* Hf3TiC2N2 (R3m), neutral Hf vacancy (site 3 of 3), 32-atom cell, from the pure elements: rev-vdW-DF2 (remark: doubtful: it includes the strain energy of another functional's geometry) defect formation energy 5.74 eV
* Ge2Si (C2/m), neutral vacant Ge site (VGe) (site 3 of 4), 36-atom cell, Si-rich: AM05 (remark: doubtful: it includes the strain energy of another functional's geometry) defect formation energy 2.61 eV
* zinc-blende InAs (F-43m), neutral In vacancy, 32-atom cell, As-rich: PET-OMat-S (machine-learned potential) defect formation energy 2.66 eV
* Ga3AsBi2 (Cm), neutral Ga vacancy (next to 2 As and 2 Bi), 30-atom cell, from the pure elements: PET-OMAD-S (machine-learned potential) defect formation energy 1.25 eV
* K3Cl2Br (P-6m2), neutral vacant K site (VK) (next to 3 Br and 3 Cl), 24-atom cell, from the pure elements: PBE+D3(BJ) (remark: doubtful: it includes the strain energy of another functional's geometry) defect formation energy 5.12 eV
* CuHfTiSb3 (Pmm2), neutral Hf on the Ti site (HfTi), 24-atom cell, from the pure elements: SevenNet-0 (machine-learned potential) defect formation energy 0.08 eV
* Hf4CN3 (R-3m), neutral Hf vacancy (next to 6 N), 32-atom cell, from the pure elements: optB88-vdW (remark: doubtful: it includes the strain energy of another functional's geometry) defect formation energy 2.36 eV
* boron nitride (Fmm2), neutral O interstitial (O_i), 24-atom cell, B-rich: DFT-LDA (remark: doubtful: it includes the strain energy of another functional's geometry) defect formation energy 1.20 eV
* HfTi3O8 (C222), neutral O vacancy (site 2 of 3), 36-atom cell, from the pure elements: MACE-MPA-0 (machine-learned potential) defect formation energy 4.88 eV
* ilmenite-type sodium metaniobate (R-3), neutral vacant Na site (VNa), 40-atom cell, from the pure elements: PET-OMat-S+D3(BJ) (machine-learned potential) defect formation energy 4.12 eV
* SnSSe (P3m1), neutral vacant S site (VS) (site 2 of 2), 24-atom cell, from the pure elements: PBE+D3 (remark: doubtful: it includes the strain energy of another functional's geometry) defect formation energy 1.54 eV
* In4YGaAl6N12 (P1), neutral vacant N site (VN) (site 2 of 12), 24-atom cell, from the pure elements: GGA-PBE (remark: doubtful: it includes the strain energy of another functional's geometry) defect formation energy 3.51 eV
* half-Heusler LiMgAs, neutral Mg on the Li site (MgLi), 48-atom cell, from the pure elements: vdW-DF2 (remark: doubtful: it includes the strain energy of another functional's geometry) defect formation energy 2.22 eV
* C49 hafnium disilicide (Cmcm), neutral vacant Si site (VSi) (next to 6 Hf and 2 Si), 30-atom cell, Hf-rich: LAK (remark: doubtful: it includes the strain energy of another functional's geometry) defect formation energy -0.41 eV
* Zr5CN4 (R-3m), neutral vacant Zr site (VZr) (site 1 of 3), 30-atom cell, from the pure elements: GGA-PBEsol defect formation energy 3.96 eV
* TaSnS2 (P63/mmc), neutral C interstitial (C_i), 32-atom cell, from the pure elements: MACE-MPA-0 (machine-learned potential) defect formation energy 2.49 eV
* TiPBr (P3m1), neutral Ti-on-P antisite, 27-atom cell, from the pure elements: DFT-LDA (remark: doubtful: it includes the strain energy of another functional's geometry) defect formation energy 1.27 eV
* Au3Cu (Pm-3m), neutral vacant Au site (VAu), 32-atom cell, Au-rich: MACE-MPA-0 (machine-learned potential) defect formation energy 0.65 eV
* GaAl3N4 (P-43m), neutral vacant Al site (VAl), 32-atom cell, from the pure elements: PET-OMat-S+D3(BJ) (machine-learned potential) defect formation energy 9.76 eV
* W2S3Te (Imm2), neutral W vacancy (site 3 of 3), 24-atom cell, from the pure elements: PET-OMAD-S (machine-learned potential) (remark: doubtful: it includes the strain energy of another functional's geometry) defect formation energy 5.57 eV
* Mg2CdHgTe4 (Pm), neutral Te on the Hg site (TeHg), 32-atom cell, from the pure elements: DFT-LDA (remark: doubtful: it includes the strain energy of another functional's geometry) defect formation energy 1.71 eV
* Si2CGe (P3m1), neutral Si on the C site (SiC) (site 2 of 2), 32-atom cell, from the pure elements: GGA-PBE defect formation energy -0.14 eV
* Zr2S2SeTe (P3m1), neutral S on the Te site (STe), 24-atom cell, from the pure elements: PBE+D3(BJ) defect formation energy -1.19 eV
* B2 MnHg, neutral vacant Hg site (VHg), 32-atom cell, Hg-rich: GGA-PBE defect formation energy 0.91 eV